Na2AgP in Cmcm; r2SCAN; density: 3.57 g/cm^3; decomposition energy ΔEd (compound minus competing phases): -58 meV atom⁻¹; E_coh per atom: 2.53 eV per atom
Mn2GeRuO6 in R3, No. 146; PBE+U; density: 5.63 g/cm^3; density of states at the Fermi energy: 0.24 per eV per atom
W2Mg3Cl12 in P-31m, No. 162; r²SCAN+rVV10; density: 3.77 g/cm^3; decomposition energy ΔEd (compound minus competing phases): 49 meV atom⁻¹; E_coh per atom: 3.86 eV per atom
BaNaN in P-62m, No. 189; r2SCAN; density: 5.05 g/cm^3; decomposition energy ΔEd (compound minus competing phases): 257 meV atom⁻¹; E_coh per atom: 2.79 eV per atom